Crystal  Symmetry  Case  Method  Result
PbCaK<sub>2</sub>Br<sub>6</sub>  Fm-3m, no. 225  -  MACE-MPA-0 (machine-learned potential)  volume 40.0 Å³ per atom
Ti<sub>6</sub>C<sub>3</sub>N<sub>2</sub>  C2/m, no. 12  -2% biaxial strain in the (010) plane  SevenNet-l3i5 (machine-learned potential)  strain energy 12.49 meV/atom; mean in-plane stress σ<sub>∥</sub> (positive = tensile) -9.368 GPa
CoTiY<sub>2</sub>Si<sub>2</sub>  P-4m2, no. 115  -  HSE06  density of states N(E) averaged over approximately E<sub>F</sub> ± 0.2 eV 0.309 states/eV per atom; electron spin polarization in an energy window around E<sub>F</sub> 11.25 %; largest single-site spin moment (m<sub>max</sub>) 1.829 Bohr magnetons
ZnInGaO4  Imma  -  SevenNet-l3i5 (machine-learned potential)  formation enthalpy -1.62 eV atom⁻¹